Simulation summary

monoclinic zirconia (No. 14), Ge_Zr-V_O associate, charge -1, spin 1/2, on the O site with 3 Zr at a mean 2.09 Å, about C1 symmetry, nucleus: Zr with 6 O at 2.03 to 2.19 Å, 3.5 Å from the atom with the most spin; PBEsol on HSE06 geometries (remark: the isotropic part is numerically unsure by about 3 MHz; the isotropic part lacks core polarization); ⁹¹Zr Fermi contact term A_iso: -28.0 MHz
RhSi (Pnma), added Ru atom, having taken the site of one Rh, which it pushed off; r2SCAN; Ru Bader charge: -0.64 e; local magnetic moment on Ru: 0 μB; Ω_rel: 19.8 Å^3; shortest Ru-Si interatomic distance: 2.38 Å; shortest Ru-Rh interatomic distance: 2.61 Å
α-cristobalite SiO2(101) with 4.9 single silanols per nm², reaction O-VOCl2* + H → O-VOCl* + HCl (ligand's removal by a hydrogen atom; following O-H* + VOCl3 → O-VOCl2* + HCl; the grafted V is bonded to one O of the surface), 1.63 nm² cell; ωB97M-V//r²SCAN+rVV10 (remark: not checked against measurements); barrier height referenced to the adsorbed state: 0.12 eV; ETS relative to separated reactants: 0.17 eV; activation energy of the reverse reaction starting from the adsorbed products: 2.71 eV; overall reaction barrier, maximum energy rise from any state to a subsequent state, including product desorption: 0.36 eV
bixbyite In2O3 (Ia-3), F on O's site next to a vacancy of In, on the In site with 6 O neighbours at a mean 2.19 Å, net spin 2 μB at charge +2 and 1 μB at charge +1; DD-r²SCAN (remark: the same atoms are lower as another defect; such barriers missed their lab check, and real ones can be far lower); electron capture barrier Eb (classical, CCD, initial charge state q = +2): 0.30 eV; activation barrier for capture of an electron at charge +2, Marcus model: 0.34 eV
bond-breaking step (CH₃)₂NNH₂* → N(CH₃)₂* + NH₂* on Mo(110) with a pre-adsorbed PhEt layer of 1.7 nm⁻², 1.75 nm² cell, PhEt: ethylbenzene; RPBE//rev-vdW-DF2 (remark: the search may have missed a lower arrangement of the layer; the reactant is unbound in this method, so this means little); activation barrier relative to the adsorbed reactant: 0.48 eV
SiMe3Cl adsorbed on GaN(10-10), with one F on each top Ga and one H on each top N, coverage 1.01 per nm², reacted: split into SiC3H9F (with F from the surface, unbound) and Cl (on Ga), 1 Si-Cl bond opened; HSE06-D3//r²SCAN+rVV10 (remark: not checked against measurements; other products may be lower); ΔE_ads, reactive, from the gas phase (exothermic < 0): -1.56 eV
C (Fd-3m), Zn on C's site, charge -1, spin 1/2, about C3v symmetry, nucleus: C with 4 C at 1.53 to 1.55 Å, 2.35 Å from the atom with the most spin, mean of 3 alike; PBEsol on HSE06 geometries (remark: a mean over unlike nuclei or directions); carbon-13 contact hyperfine coupling: 24.3 MHz; ¹³C anisotropic hyperfine parameter b (A∥ = a + 2b): 4.35 MHz; spin density integrated over the atom's Voronoi cell: 0.033 electrons
rutile TiO2 (P42/mnm), Hg on Ti's site, net spin 1 μB at charge -1 and 0 μB at charge -2; r2SCAN (remark: one charge is never the lowest (negative U); depends on the cell's size; the host also self-traps holes; from an extrapolated curve; such barriers missed their lab check, and real ones can be far lower); hole capture barrier from Marcus theory (initial charge state -2): 0.07 eV
β-Ga2O3 (C2/m), Re on Ga's site, charge +2, spin 1, on the Ga site with 6 O at a mean 2.00 Å, about C1 symmetry, nucleus: Ga with 6 O at 1.90 to 2.19 Å, 3.18 Å from the atom with the most spin; DD-PBE0 on HSE06 geometries; e²qQ/h for ⁶⁹Ga: 13.6 MHz; spin density integrated over the atom's Voronoi cell: 0.008 electrons
HZO (No. 7), W_Hf-Hᵢ associate, net spin moment: 2 μB for charge -1, 1 μB for charge -2, metastable defect configuration for charge -1; DD-r²SCAN; generalised configuration coordinate offset ΔQ between the -1 and -2 charge states: 4.41 amu^½ Å; maximum atomic displacement between charge states -1 and -2: 0.50 Å
RuTi (No. 221), Ir_Ti; PBEsol on r²SCAN geometries (remark: not checked against measurements); Ir impurity formation energy, referenced to bulk Ir and bulk Ti: 2.52 eV
amorphous In-Ga-Zn-O (In:Ga:Zn = 2:1:1), O atom (neighbours Zn at 2.01 Å (which has 4 O), In at 2.16 Å (5 O), In at 2.23 Å (5 O), In at 2.31 Å (6 O); 2.75 Å from the defect) at an O vacancy with one H 2.3 Å away (charge 0; as H on metal; the missing O was bonded to 4 In; the metals nearest to the vacant site are In at 1.9 Å, In at 2.3 Å, In at 2.6 Å, In at 2.8 Å and In at 3.5 Å); LAK on r²SCAN geometries (remark: a learned potential made the glass; this form is never the stable one in HSE06); s-orbital spin population in the atom's PAW sphere: 0.004 electrons; p component of the local spin magnetization in the PAW sphere: 0.032 electrons
silicon-doped α-Ga₂O₃ (R-3c), 3.12% Ga-site substitution, 1.3×10²¹ cm⁻³, neutral dopants arranged periodically, fixed undoped r2SCAN cell, without spin-orbit interaction; HSE06 on r²SCAN geometries (remark: this method missed its lab check); calculated electron-induced band gap change in the pristine host (jellium model, equal carrier density): -0.138 eV; optical mass m_opt with the donors replaced by host atoms and jellium at the same free-electron count: 0.411 m₀; unscreened ħω_p (undoped host, same electron count, jellium background): 2.08 eV
single Cr adatom on a WS₂ monolayer; transition-state theory on PBEsol with r²SCAN+rVV10's prefactor (remark: the same calculation in r2SCAN+rVV10 missed its lab check on barriers; a closer site of lower spin may have been missed); jump rate per path along the easiest diffusion direction at 25 °C: 6.1e+07 s⁻¹; jump rate per path along the easiest diffusion direction at 100 °C: 5.7e+08 s⁻¹; jump rate per path along the easiest diffusion direction at 250 °C: 7.2e+09 s⁻¹; jump rate per path along the easiest diffusion direction at 400 °C: 3e+10 s⁻¹
amorphous Ga-Zn oxide (Ga:Zn = 1:1), Zn atom (bonded to 4 O; 3.12 Å from the defect) at an O vacancy holding one H (charge -1; as H on metal; the missing O was bonded to 2 Ga and 2 Zn; nearest metals Ga at 1.1 Å, Ga at 1.7 Å, Zn at 2.3 Å, Zn at 2.4 Å and Zn at 3.5 Å); LAK on r²SCAN geometries (remark: such values missed their lab check; a learned potential made the glass; metals trap two of the electrons); ⁶⁷Zn quadrupole coupling constant (C_Q): 13.6 MHz
amorphous HfO₂ with 6.7 OH groups/nm², surface Hf atom (bonded to 6 O and H, and to Si of the adsorbate; 1.6 Å below the adsorbate-free surface's top heavy atom) beside intact adsorbed SiH2, surface coverage 0.84 nm⁻²; HSE06 ΔSCF on r²SCAN+rVV10 geometries (remark: its lab check passed, but had no case like this; one small patch, and a learned potential made the glass; at best metastable, as a reacted form is lower; a bond of the surface opens; less sure for a transition metal in a compound); ΔBE(Hf 4f7/2) vs. the substrate peak: -0.49 eV
N₂O on the clean bixbyite Y₂O₃(111) surface, coverage 0.52 × 10¹⁴ cm⁻², molecular state; RPBE-D3//r²SCAN+rVV10; ΔE_ads (negative means binding): -0.38 eV
an adlayer of NH3 on Rh(100), 1.16 nm² cell; RPBE//rev-vdW-DF2 (remark: at best metastable in rev-vdW-DF2; a forced packing, past saturation); ΔE_ads per adsorbate (mean, 8.6 nm^-2, negative = exothermic): 0.15 eV
wurtzite aluminum nitride, S_N-Sc_Al associate, charge 0, spin 1/2, about Cs symmetry, nucleus: Al with 3 N at 1.85 to 1.87 Å and 1 S at 2.19 Å, 3.71 Å from the atom with the most spin, mean of 2 alike; HSE06; ²⁷Al quadrupolar coupling constant: 10.5 MHz; electric field gradient asymmetry parameter: 0.28; spin density integrated over the atom's Voronoi cell: 0.009 electrons; s-orbital spin population in the atom's PAW sphere: 0.001 electrons; integrated p spin density inside the atomic PAW sphere: 0.003 electrons
Ir(CH₂CHCH₂)(CO)₂ + N₂O → IrO(CH₂CHCH₂)(CO)₂ + N₂ (O transfer, gas phase); transition-state theory with Eckart tunneling on CCSD(T)//ωB97X-D3(BJ) (remark: the same calculation in ωB97M-V missed its lab check on rates; a far lower saddle may exist; its basis overbinds saddles with such heavy atoms, so the barrier is probably too low); log10 rate constant (cm3 molecule-1 s-1, 100 °C, high-P limit): -36.2; log10 rate constant (cm3 molecule-1 s-1, 200 °C, high-P limit): -31.2; log10 rate constant (cm3 molecule-1 s-1, 300 °C, high-P limit): -28.0; log10 rate constant (cm3 molecule-1 s-1, 400 °C, high-P limit): -25.7
bilayer of GaSe-type GaInTe2 (Te-Ga-In-Te from the bottom) in AbbA BccB stacking, stacking written from the bottom layer up, anion sites capitalized; LDA (remark: not checked against measurements); valence-band maximum (VBM) vs. vacuum above the slab: -5.205 eV; energy of the conduction band bottom with the top-side vacuum level set to zero: -4.394 eV
aqueous Si–Si hydrolysis of the silicon model cluster SiF₃–SiH₂OH, associative mechanism, in pure water, 3 extra water molecules treated explicitly; LC-ωPBE-D3(BJ)/SMD//B3LYP-D4 (remark: this method missed its lab check); free energy of the product complex with respect to the isolated reactants at 25 °C: -105.7 kJ/mol
transition state of the gas-phase ligand exchange Rh(hfac)(CO)2 + AlCl3 → RhCl(CO)2 + Al(hfac)Cl2, singlet path, step 2 of 2; hfac: hexafluoroacetylacetonate; ωB97X-D3(BJ); absolute value of the imaginary frequency: 79 1/cm; r_Rh–Cl (extra reactant–reactant bond): 2.78 Å; Mayer bond order (MBO) of the additional Rh–Cl bond linking the reactants: 0.28; Hirshfeld group charge Q of the atoms originating from the first reactant: 0.20 e
polar orthorhombic (Pca21) ZrO2 with Ca on 6.25% of the cation sites and Mo on 6.25% of the cation sites, stress-free, one quasi-random Zr28Ca2Mo2O64 cell, uniform polarization reversal with oxygen crossing the cation planes, through Pbcm; HSE06 on r²SCAN+rVV10 geometries; calculated energy band gap (at the transition state): 3.2 eV
Si_Ga point defect close to the interface of amorphous Al₂O₃ on amorphous InGaZnO₄, z = 0.3 Å into a-InGaZnO₄ (z = 0 at interface 2), bonding neighbors: 5 O; HSE06 (remark: one site in one model; a metastable level; the glass itself may hold the carrier; not converged with the cell's size; this method missed its lab check; includes rebonding); vertical charge transition level above the VBM of amorphous InGaZnO₄ (charge +2 → +1): 2.94 eV; relaxation energy after the vertical transition from charge +2 to +1: 2.03 eV; mass-weighted structural difference between the equilibrium geometries in charge states +2 and +1: 16.2 amu^½ Å
dimerized Si₀.₅Ge₀.₅(100) with OH at the Si end and H at the Ge end of each dimer, on alternating sides of the row, etch step (*Ge)(*GeH)(*Si)Si(OH) + HCl(g) → (*GeH)(*Si)SiCl(OH) + *GeH (HCl breaking the Si-Ge back bond), reactant geometry at Si: r(Si–O) = 1.66, r(Si–Si) = 2.36, r(Si–Ge) = 2.39 and 2.47 Å, scissile bond 2.39 Å, A_cell = 1.22 nm²; HSE06-D3(BJ)//r²SCAN+rVV10 (remark: its k-points omit Γ, so the gap may be too wide; one random arrangement of the alloy); calculated HOMO–LUMO gap of the thin slab before the step, including surface states: 1.89 eV; slab HOMO energy vs. vacuum before the reaction step: -4.99 eV; energy of the lowest unoccupied state of the initial slab, referenced to vacuum: -3.10 eV; calculated thin-slab band gap including surface states after the reaction step and removal of any gaseous product: 2.04 eV; slab HOMO energy vs. vacuum after reaction, with any gas-phase product removed: -5.16 eV; lowest unoccupied energy level of the slab relative to vacuum after the reaction step and removal of any gaseous product: -3.11 eV
c-silicon, Zn_Si-Coᵢ associate, charge 0, spin 1/2, about Cs symmetry, nucleus: Si with 4 Si at 2.33 to 2.39 Å and 1 Co at 2.46 Å, 2.46 Å from the atom with the most spin; DD-PBE0 on HSE06 geometries (remark: the ground state is unsure; may be spin-contaminated; the isotropic part lacks core polarization); isotropic ²⁹Si hyperfine parameter A_iso: -14.5 MHz; axial spin-dipolar term b of the ²⁹Si A-tensor (A∥ = a_iso + 2b): 2.94 MHz
amorphous In-Ga-Zn oxide (In:Ga:Zn = 2:1:3), O atom (neighbours Ga at 1.84 Å (which has 4 O), In at 2.08 Å (6 O), In at 2.17 Å (6 O)), defect-free, quenched sample 6, 1 eV broadening, energy scale calibrated to ZnO's measured peak; LAK with a full core hole on r²SCAN geometries (remark: not checked against measurements; a learned potential made the glass); absolute height of the 1st of 3 peaks in the oxygen K-edge absorption spectrum: 1.21 Mb; O K-edge XAS intensity at the top of peak 2 of 3 (as a cross section): 0.83 Mb; O K-edge NEXAFS cross section at the 3rd of 3 maxima: 0.45 Mb
rutile GeO2 (P42/mnm), Hg on Ge's site, charge 0, spin 1, about D2h symmetry; r²SCAN on HSE06 geometries; integrated spin density summed over all Ge sites: 0.00 electrons; integrated spin density summed over all Hg sites: 0.52 electrons; integrated spin density summed over all O sites: 1.49 electrons
Ir(C₂H₄)₂(acetylacetonato) complex on Ir(111) pre-dosed with 7.4 O per nm², 1.61 nm² cell, acac: acetylacetonate; rev-vdW-DF2; minimum Ir(ads)-Ir(surf) bond distance: 2.78 Å; nearest surface Ir distance from adsorbate C: 2.19 Å; nearest surface Ir distance from adsorbate O: 2.06 Å; longest Ir-C bond length in the adsorbate: 2.19 Å; length of the longest C-C bond within the adsorbed species: 1.52 Å; adsorbate Ir–O bond length: 2.16 Å
titanium disilicide (No. 63), freestanding [001]-oriented nanowire, 0.95 nm in diameter,, wire stoichiometry Ti₆Si₁₂, 18 atoms in the 1D unit cell, temperature 300 K, axial current flow; r2SCAN (remark: not checked against measurements; magnetic here, unlike the bulk, perhaps spuriously; its moments gain little, and may vanish with more k-points); ballistic conductance at E − EF = -0.2 eV: 5.36 G₀; ballistic conductance at E − EF = -0.1 eV: 4.37 G₀; ballistic conductance at E − EF = +0.1 eV: 2.29 G₀; ballistic conductance at E − EF = +0.2 eV: 3.75 G₀
gaseous TaCl3(NMe2), name: trichloro(dimethylamido)tantalum; binary-encounter-Bethe (BEB) theory on G0W0 levels//ωB97X-D3(BJ) (remark: not checked against measurements); electron-impact ionisation rate coefficient for Maxwellian electrons at kT = 2 eV: 8.5e-16 m³/s; electron-impact ionisation rate coefficient for Maxwellian electrons at kT = 3 eV: 5.8e-15 m³/s; electron-impact ionisation rate coefficient for Maxwellian electrons at kT = 5 eV: 3.5e-14 m³/s; electron-impact ionisation rate coefficient for Maxwellian electrons at kT = 10 eV: 1.7e-13 m³/s